tetragonal PdCaF<sub>4</sub> (space group No. 140) was studied in r2SCAN+rVV10, where its atomic volume equals 13.2 Å³ per atom.

tetragonal Zn<sub>2</sub>SiS<sub>4</sub> (space group No. 121) was studied in r2SCANh (remark: without LO-TO splitting), where its maximum zone-center phonon frequency (no LO-TO splitting) equals 536 cm-1.